Computed values

Compound	Space group	Functional	Remark	Magnetization M [μB per atom]
Sn$_2$Pd	Fm-3m, cubic	r2SCAN	-	0.00
PtCs$_2$H$_6$	Fm-3m, cubic	r2SCAN	-	0.00
V$_2$As	Pmmn, orthorhombic	r2SCAN	-	0.00
ZnAgKO$_2$	Cmcm, orthorhombic	HSE06	-	0.00
Bi$_2$CdRa$_2$	Ibam, orthorhombic	r2SCAN+rVV10	-	0.00
2H-WS2	P63/mmc	r2SCAN	-	0.00
CdH$_4$P$_2$O$_4$	C2/c, monoclinic	r2SCAN+rVV10	-	0.00
Cs2CuVS4	C2/c	r2SCAN+rVV10	-	0.00
Mn$_2$BaN$_2$	P-3m1, trigonal	r2SCAN	-	0.00
Mn$_2$OCl$_2$	I4/mmm, tetragonal	r2SCAN+U+rVV10	-	0.00
PbIBr	R-3, rhombohedral	PBE	-	0.00
M-TaDyO$_4$	-	r2SCAN	4f moments left out	0.00
SrHfO3	Pnma	PBE	-	0.00
TaHfNiO$_6$	P4$_2$nm, tetragonal	PBE	-	0.11
CrTlSe$_2$	P-3m1, trigonal	r2SCAN	the magnetic order is undecided	0.00
ScFeO$_3$	R3m, rhombohedral	r2SCAN+U+rVV10	-	0.00